First-principles data

At the HSE level, KAu2AsSe4 (I222) shows a median optical transition energy E_med of 5.111 eV.

According to rev-vdW-DF2, CaIr2Ge2 (I4/mmm) has a density of electronic states g(E) within roughly 0.4 eV on either side of the Fermi level of 0.298 states/eV per atom.

According to r²SCAN, a substitutional tungsten impurity at the indium site (W_In) in Pd3In (Pm-3m) (on 1 of 8 sublattice sites) has a density of electronic states g(E) within roughly 0.4 eV on either side of the Fermi level of 0.554 states/eV per atom.

According to r²SCAN, YCuZn (P-62m) has a formation energy of -0.35 eV/atom.